We ran r2SCAN on Y4NiS3 in P2/c and found that its (ρλ)_max (worst transport axis) is 51.8 ×10⁻¹⁶ Ω m².

When C33H24N4 in P1 is calculated with r²SCAN+rVV10 shifted to the HSE06 gap, the optical absorption edge at 1 μm⁻¹ (direct transitions only) is 3.04 eV, the calculated absorption threshold measured from the band-gap energy is 0.30 eV, the optical absorption edge at 10 μm⁻¹ (direct transitions only) is 3.04 eV, the α_direct at λ = 589 nm is 0.00 per μm and the ideal solar cell efficiency η (thickness L = 0.5 μm, direct absorption) is 3.7 %.

We ran r2SCAN on K3In(AsO4)2 in C2/m and found that its number of 4s electrons per arsenic atom in filled states is 0.5, its DOS-weighted average of E − E_VBM over occupied As 4s states is -7.93 eV, its number of 4p electrons per arsenic atom in filled states is 1.2, its DOS-weighted average of E − E_VBM over occupied As 4p states is -4.20 eV, its number of 2p electrons per oxygen atom in filled states is 5.0 and its DOS-weighted average of E − E_VBM over occupied O 2p states is -1.92 eV.

When C20H12MnN2O4 in C2/c is calculated with r²SCAN+rVV10, the Mn quadrupolar coupling constant CQ (absolute value) is 14.2 MHz and the highest Mn NQR frequency is 4.23 MHz.

We ran r2SCAN on Mg8RuPt2 intermetallic in Immm, #71 and found that its number of 4d electrons per ruthenium atom in filled states is 8.2, its mean energy of the filled ruthenium 4d states measured from the Fermi level is -1.49 eV, its number of 5d electrons per platinum atom in filled states is 9.5 and its mean energy of the filled platinum 5d states measured from the Fermi level is -3.42 eV.

When SrSc3(BO3)4 in R32 is calculated with r2SCAN, the average partial charge on strontium by Bader partitioning is 1.68 e, the average partial charge on scandium by Bader partitioning is 2.18 e, the average partial charge on boron by Bader partitioning is 2.43 e and the average partial charge on oxygen by Bader partitioning is -1.49 e.

When actinium chromium ruthenium oxide (AcCrRuO6) in C2, #5 is calculated with r²SCAN+U shifted to the HSE06 gap, the calculated absorption threshold measured from the band-gap energy is 0.21 eV, the optical absorption edge at 10 μm⁻¹ (direct transitions only) is 2.34 eV, the α_direct at λ = 589 nm is 0.00 per μm and the ideal solar cell efficiency η (thickness L = 0.5 μm, direct absorption) is 14.5 %.

We ran r2SCAN on HfV5Mo6 intermetallic in Immm, #71 and found that its L* is 82, its CIELAB a* (+ red, − green) is -2, its color parameter b* is 4 and its chroma (C*ab) is 4.

When RbNa(SH)2 in I4/m, #87 is calculated with r2SCAN, the number of 4p electrons per rubidium atom in filled states is 6.0, the DOS-weighted average of E − E_VBM over occupied Rb 4p states is -9.87 eV, the number of 1s electrons per hydrogen atom in filled states is 0.7, the DOS-weighted average of E − E_VBM over occupied H 1s states is -6.28 eV, the number of 3p electrons per sulfur atom in filled states is 5.0 and the DOS-weighted average of E − E_VBM over occupied S 3p states is -1.24 eV.

We ran HSE06 on lithium barium protactinium fluoride (Li2BaPaF8) in I-4, #82 and found that its calculated minimum direct band gap is 3.36 eV.

When C16H8Cl2CuN2O4 in P21 is calculated with r²SCAN+rVV10, the dNN(H–C) is 1.08 Å, the dNN(C–O) is 1.23 Å, the dNN(N–C) is 1.34 Å, the shortest C–C distance is 1.38 Å, the dNN(C–Cl) is 1.73 Å and the dNN(Cu–O) is 1.91 Å.

We ran r2SCAN on Y2Ni2GeSi in P-6m2, #187 and found that its elastic modulus c11 is 189 GPa, its elastic modulus c12 is 94.2 GPa, its elastic modulus c13 is 89.5 GPa, its elastic modulus c33 is 98.9 GPa and its elastic modulus c44 is 52.7 GPa.